MgBeSn2As4 (space group I-4) was studied in the study of doping limits (r2SCAN, against HSE06's band edges), where its n-type Fermi-level pinning position below the conduction band edge equals -0.065 eV and its p-type doping limit above the VBM equals 0.29 eV.
Within DFT-r2SCAN, WNiP2 (space group P6_3/mmc) is found to have a ρ_calc of 9.42 g/cm³, an energy above the lowest-energy combination of other phases of -46 meV atom⁻¹, a cohesion energy of 5.36 eV atom⁻¹ and a DOS at the Fermi level of 0.24 per eV per atom.